First-principles data

AlN (aluminium nitride), Ca substitutional on Al next to a Ge substitutional on Al, charge -1, spin 1/2, about C1 symmetry, nucleus: Ge with 4 N at 1.88 to 2.01 Å, part of the defect and with the most spin
functional: DD-PBE0 on HSE06 geometries
remark: this charge is never the stable one
quadrupole coupling eQVzz/h of ⁷³Ge: 48.8 MHz
net spin on the atom (in its Voronoi cell): 0.284 electrons

rutile GeO2 [P42/mnm], Ru on Ge's site, charge 0, spin 1, about D2h symmetry, nucleus: Ge with 6 O at 1.86 to 1.91 Å, 3.46 Å from the atom with the most spin, mean of 4 alike
functional: r2SCAN on HSE06 geometries
quadrupole coupling eQVzz/h of ⁷³Ge: 16.6 MHz
net spin on the atom (in its Voronoi cell): 0.003 electrons